DFT results

Formula & Method & Remark & n-type SBH [eV] & p-type SBH [eV] \\
\hline
Ni$_{3}$Sn$_{4}$(100) deposited on InPO$_{4}$(001) & r2SCAN+rVV10 with HSE06 band edges & this method failed a lab check: a barrier's change between two metals on one substrate & 2.54 & 1.98 \\